With DFT-PBEsol, we obtain for sodium at the titanium position (NaTi) in rhombohedral BTO (1 out of 7) a ΔE_sub of 9.97 eV.
With DFT (LDA), we obtain for a neutral missing sodium atom (VNa) (site 2 of 2) in trigonal Na3InCl6 [P-31c, no. 163] (40-atom cell, μi = μi(pure element)) (remark: doubtful: it includes the strain energy of another functional's geometry) a defect formation enthalpy ΔHf of 5.14 eV.
Calculations on RhSbO4 [I41md] with hybrid DFT (HSE06) yield a calculated smallest direct gap of 2.151 eV.
With GAM, we obtain for tetragonal Ag3CuAl2(110) [P4mm, no. 99] (slab thickness = 10.7 Å) an average DOS within approximately ±0.2 eV of the Fermi level of 0.310 states/eV per atom.
With DFT (LDA), we obtain for monoclinic Mn2Ag2AsS6 [C2/m, no. 12] (remark: not the ground state) an average DOS within approximately ±0.4 eV of the Fermi level of 0.569 states/eV per atom, a spin polarisation near the Fermi level of -40.13 % and a largest local spin magnetic moment μ_spin of 2.370 μB.
With DFT-PBEsol, we obtain for cubic Np3Se4 [I-43d, no. 220] an average DOS within approximately ±0.4 eV of the Fermi level of 2.575 states/eV per atom, a spin polarisation near the Fermi level of 95.70 % and a largest local spin magnetic moment μ_spin of 3.766 μB.
With DFT (LDA), we obtain for Fe substituting for Cu in SrCuO2 [Cmcm] (1 in 8) an average DOS within approximately ±0.4 eV of the Fermi level of 0.231 states/eV per atom, a spin polarisation near the Fermi level of -15.98 %, a net magnetic moment of the simulation cell (spin only) of 2.804 μB and a largest local spin magnetic moment μ_spin of 2.631 μB.
Calculations on orthorhombic Ga5N3Se2S [Pmm2, no. 25] with OFR2 yield a calculated electronic band gap of 0.00 eV.
Calculations on the (11-20) surface of Ba4SSe3 [R-3m] (4.6 Å film) with hybrid DFT (HSE06) yield an EA of 1.49 eV.
Calculations on Au substituting for Mg in CaMgAg5 [I-4m2] (1 in 4) with r²SCAN-L yield an average DOS within approximately ±0.4 eV of the Fermi level of 0.354 states/eV per atom.
Calculations on the (11-20) surface of LaYBi2 [R-3m] (6.8 Å film) with TM yield a calculated electronic band gap of 0.00 eV.
With DFT (r2SCAN), we obtain for vanadium at the uranium position in cubic Ba2UZnO6 [Fm-3m, no. 225] (1 out of 4) (remark: doubtful) a net magnetic moment of the simulation cell (spin only) of 1 μB.